Computed values

Task: estimate the PET-OMat-S (machine-learned potential) result for TaSiC2 (P3m1) (P3m1 order with 25% unlike pairs).
Answer: relative energy vs. P63mc ordering -85.15 meV per atom

Q: What does SevenNet-l3i5 (machine-learned potential) give for MgZn2O3 (P3m1) (P3m1 order with 33% unlike pairs)?
A: The relative energy vs. P63mc ordering is -0.004 meV per atom.